Calculations on MgCl2 (P42/mnm) (temperature: 300) with PET-MAD yield a lattice thermal conductivity (LTC) along the highest-LTC direction, MLFF-based BTE, 300 K of 4.97 W m⁻¹ K⁻¹, a smallest principal value of the MLIP-based BTE lattice thermal conductivity tensor at 300 K of 3.22 W m⁻¹ K⁻¹, a κL anisotropy (max/min) at 300 K from the phonon BTE with an ML potential of 1.54, a κL,avg (300 K, isotopically pure, BTE, MLIP) of 3.89 W m⁻¹ K⁻¹, a MLIP-BTE average phonon linewidth normalized by frequency at 300 K of 3.1 % and a phonon MFP at 50% of cumulative κL at 300 K from the Boltzmann transport equation with an MLIP of 7.3 nm.
Calculations on CdF2 (No. 136) (temperature: 300) with PET-MAD yield a lattice thermal conductivity (LTC) along the highest-LTC direction, MLFF-based BTE, 300 K of 3.15 W m⁻¹ K⁻¹, a smallest principal value of the MLIP-based BTE lattice thermal conductivity tensor at 300 K of 2.73 W m⁻¹ K⁻¹, a κL anisotropy (max/min) at 300 K from the phonon BTE with an ML potential of 1.15, a κL,avg (300 K, isotopically pure, BTE, MLIP) of 2.88 W m⁻¹ K⁻¹, a MLIP-BTE average phonon linewidth normalized by frequency at 300 K of 6.6 % and a phonon MFP at 50% of cumulative κL at 300 K from the Boltzmann transport equation with an MLIP of 5.8 nm.